Computed values

(C6H2O2Cl2)(Cl2) (P-1) by r2SCAN+D4 => computed Eg^dir 1.58 eV
HgPbCs2F6 (Fm-3m) by HSE06 => computed Eg^dir 1.58 eV
perovskite potassium zinc fluoride (Pm-3m) by HSE06 => computed Eg^dir 8.07 eV
MoNa3O3F3 (R3) by HSE06 => computed Eg^dir 5.75 eV
InYTe2 (R-3m) by r²SCAN => computed Eg^dir 1.01 eV
LuAsOBr (P-3m1) by HSE06 => computed Eg^dir 2.14 eV
ordered Cs0.5Na0.5VO3 (C2/c) by HSE06 => computed Eg^dir 4.80 eV
monoclinic dicopper tin trisulfide by HSE06 => computed Eg^dir 0.58 eV